| Formula | Case | Theory | Remark | Result |
|---|---|---|---|---|
| regular O atom near the a-SiO2/a-InGaZnO4 interface | 5.6 Å into the amorphous SiO2 from interface 1, total charge +1, reaction: O-H → H on another O, sought towards the channel's middle | r²SCAN + transition-state theory with a kT/h prefactor | one path at one site in one model; not checked against measurements | log10 of the zero-point-energy-corrected forward reaction frequency in Hz (s⁻¹) at 125 °C 10.2; log10 of the zero-point-energy-corrected forward reaction frequency in Hz (s⁻¹) at 400 °C 11.6 |
| O-vacancy defect near the interface of an amorphous Al2O3 film on amorphous InGa3Zn2O8 | 4.9 Å into the amorphous InGa3Zn2O8 from interface 1, total charge +1, reaction: H in the O vacancy → the vacancy + H on a nearby anion | HISS + transition-state theory with a kT/h prefactor | one path at one site in one model; not checked against measurements | log10 of the zero-point-energy-corrected forward reaction frequency in Hz (s⁻¹) at 125 °C 1.0; log10 of the zero-point-energy-corrected forward reaction frequency in Hz (s⁻¹) at 400 °C 6.1; base-10 logarithm of the reverse rate constant (s⁻¹) including zero-point energy at 125 °C 8.3; base-10 logarithm of the reverse rate constant (s⁻¹) including zero-point energy at 400 °C 10.4 |
| O-vacancy defect near the interface of an amorphous HfO2 film on amorphous InGaZn4O7 | 2.0 Å into the amorphous InGaZn4O7 from interface 2, total charge +1, reaction: H in the O vacancy → the vacancy + H on a nearby anion | r²SCAN + transition-state theory with a kT/h prefactor | one path at one site in one model; may include a change elsewhere in the stack; not checked against measurements | log10 of the zero-point-energy-corrected forward reaction frequency in Hz (s⁻¹) at 125 °C -9.3; log10 of the zero-point-energy-corrected forward reaction frequency in Hz (s⁻¹) at 400 °C 0.0; base-10 logarithm of the reverse rate constant (s⁻¹) including zero-point energy at 125 °C -3.8; base-10 logarithm of the reverse rate constant (s⁻¹) including zero-point energy at 400 °C 3.2 |
| Si dangling-bond trap with three C back-bonds near the nitridated SiO2/4H-SiC interface on the polar faces | 0.7 Å into the 4H-SiC from interface 1, the Si face, (0001), of 4H-SiC against nitrided SiO2, total charge 0, reaction: Si-H + H′2 → Si-H′ + HH′ | RPBE + transition-state theory with a kT/h prefactor | one path at one site in one model; the same calculation in HSE06 missed its lab check | log10 of the zero-point-energy-corrected forward reaction frequency in Hz (s⁻¹) at 125 °C -15.9; log10 of the zero-point-energy-corrected forward reaction frequency in Hz (s⁻¹) at 400 °C -3.9; base-10 logarithm of the reverse rate constant (s⁻¹) including zero-point energy at 125 °C -16.0; base-10 logarithm of the reverse rate constant (s⁻¹) including zero-point energy at 400 °C -3.9 |
| Ge dangling bond, two Ge and one Si backbonds, near the SiO2/Si0.25Ge0.75(001) interface with relaxed Si0.25Ge0.75 | 0.5 Å into the Si0.25Ge0.75 from interface 2, total charge 0, reaction: Ge• + H2 → Ge-H + H | r²SCAN+rVV10 + transition-state theory with a kT/h prefactor | one path at one site in one model; the released atom ends up bonded, not free; the reactants have a lower arrangement; the same calculation in HSE06 missed its lab check | log10 of the zero-point-energy-corrected forward reaction frequency in Hz (s⁻¹) at 125 °C 10.7; log10 of the zero-point-energy-corrected forward reaction frequency in Hz (s⁻¹) at 400 °C 11.8 |
| O vacancy near the interface of a HfO2 and SiO2 bilayer on Si(001), HfO2 outermost | 2.1 Å into the amorphous SiO2 from interface 3, the second interface of SiO2 with HfO2, total charge 0, reaction: Si-Si + H2 → Si-H + H-Si | r²SCAN+rVV10 + transition-state theory with a kT/h prefactor | one path at one site in one model; not checked against measurements | log10 of the zero-point-energy-corrected forward reaction frequency in Hz (s⁻¹) at 125 °C -6.8; log10 of the zero-point-energy-corrected forward reaction frequency in Hz (s⁻¹) at 400 °C 1.5; base-10 logarithm of the reverse rate constant (s⁻¹) including zero-point energy at 125 °C -28.1; base-10 logarithm of the reverse rate constant (s⁻¹) including zero-point energy at 400 °C -11.1 |
| a Si dangling bond (backed by two Ge and one Si) near the interface of HfO2/SiO2 on Si0.75Ge0.25(001) strained to Si | 0.6 Å into the Si0.75Ge0.25 from interface 4, the lower (001) face of Si0.75Ge0.25 against SiO2, total charge 0, reaction: Si• + HF → Si-F + H | HISS + transition-state theory with a kT/h prefactor | one path at one site in one model; a route with other bond changes is lower; the released atom ends up bonded, not free; not checked against measurements | log10 of the zero-point-energy-corrected forward reaction frequency in Hz (s⁻¹) at 125 °C -7.6; log10 of the zero-point-energy-corrected forward reaction frequency in Hz (s⁻¹) at 400 °C 1.0; base-10 logarithm of the reverse rate constant (s⁻¹) including zero-point energy at 125 °C -8.7; base-10 logarithm of the reverse rate constant (s⁻¹) including zero-point energy at 400 °C 0.3 |
| an O vacancy near the interface of SiO2 on Si(001) (model 2) | 1.4 Å into the Si from interface 1, total charge 0, reaction: Si-Si + H2 → Si-H + H-Si | RPBE + transition-state theory with a kT/h prefactor | one path at one site in one model; may include a change elsewhere in the stack; the reactants have a lower arrangement; not checked against measurements | log10 of the zero-point-energy-corrected forward reaction frequency in Hz (s⁻¹) at 125 °C -12.1; log10 of the zero-point-energy-corrected forward reaction frequency in Hz (s⁻¹) at 400 °C -1.6 |